Computed values

At the LAK on r²SCAN geometries level, a Zn atom (bonded to 4 O; 3.58 Å from the defect) at an O vacancy holding two H (charge +2; as one H on metal and a hydroxyl; the missing O was bonded to 2 Ga and 1 Zn; nearest metals Ga at 1.8 Å, Ga at 1.9 Å, Zn at 2.5 Å, Zn at 3.9 Å and Ga at 3.9 Å) in amorphous InGaZnO4 (remark: such values missed their lab check; a learned potential made the glass) shows a C_Q(⁶⁷Zn) of -27.2 MHz.